Simulation summary

r2SCAN run on HgAlSBr (P3m1) finished: harmonic mean of the directional hole effective masses = 0.678 m₀
mTASK run on Sr3GeO (Imma) finished: harmonic mean of the directional hole effective masses = 0.220 m₀
PBEsol run on Ge4Se3S (Cm) (remark: doubtful) finished: harmonic mean of the directional hole effective masses = 0.727 m₀
r2SCAN run on CsLiSe (P4_2/mmc) finished: harmonic mean of the directional hole effective masses = 1.832 m₀
TASK run on AlNbO4 (P2/c) (remark: doubtful) finished: harmonic mean of the directional hole effective masses = 2.025 m₀
r2SCAN run on HfSiGe2O8 (Cmm2) finished: harmonic mean of the directional hole effective masses = 1.635 m₀
r2SCAN+D3(BJ)-ATM run on K2ZrCl2I4 (C2/m) finished: harmonic mean of the directional hole effective masses = 0.971 m₀
PBEsol run on KTlZn2F6 (Fm-3m) (remark: doubtful) finished: harmonic mean of the directional hole effective masses = 1.389 m₀
PBEsol run on LiCaAs (P-6m2) (remark: doubtful: the gap is so narrow that the bands may be inverted) finished: harmonic mean of the directional hole effective masses = 0.716 m₀
r2SCAN run on Mg2AgInS4 (I-42m) finished: harmonic mean of the directional hole effective masses = 0.639 m₀
PBEsol run on CuIn4AlTe8 (P-42m) finished: harmonic mean of the directional hole effective masses = 0.164 m₀, Hill shear modulus = 15.46 GPa, polycrystalline Young's modulus (Hill) = 39.29 GPa, second-order elastic constant C11 = 40.96 GPa, second-order elastic constant C12 = 20.04 GPa
WC run on AlPS2Se2 (C2) finished: harmonic mean of the directional hole effective masses = 0.745 m₀